Computed values

GeTe₂ (Fdd2) was studied in DFT-r2SCAN, where its net moment equals 0.0 μB/atom.

V2GaC (P63/mmc) (spin-orbit: if heavy) was studied in DFT-r2SCAN, where its resistivity at 300 K of a square wire 8 nm wide in r2SCAN, with any correction for spin-orbit coupling equals 26.8 μΩ cm.

Rb₂HfTaON₃ (Pbca) (temperature: 300) was studied in Boltzmann equation in r²SCAN, where its mean width of the phonons, as a share of their frequency, in r2SCAN at 300 K equals 8.5 %.

Within DFT-r2SCAN, Li₆La₃Bi₃Te₄O₂₄ (I4₁32) is found to have a volume of 13 Å³/atom.